Computed values

With r²SCAN+U, we obtain for ZnMnTeO6 [P312] a shear modulus G of 66 GPa and a modulus of elasticity in tension of 173 GPa.
With DFT (r2SCAN), we obtain for PdGeSe [P213] a shear modulus G of 56.5 GPa and a modulus of elasticity in tension of 145 GPa.